According to r2SCAN meta-GGA, monoclinic Hf4 Ir1 Rh5 in C2/m has a theoretical band-gap energy of 0.00 eV.

At the HSE06 hybrid DFT level, orthorhombic Gd3 O7 Ta1 in Cmcm shows a theoretical band-gap energy of 4.83 eV.